r²SCAN+rVV10 predicts that the reaction BuSH → SBu* + H* (by S-H scission, opening one of the surface's Si-Si bonds; BuSH = butanethiol) on dimerized Si(100)-(2×1) surface saturated with one Cl atom per dimer atom (1.18 nm² cell) has a r(H–Si) for the bond formed, product structure of 1.49 Å and a r(S–Si) for the bond formed, product structure of 2.12 Å.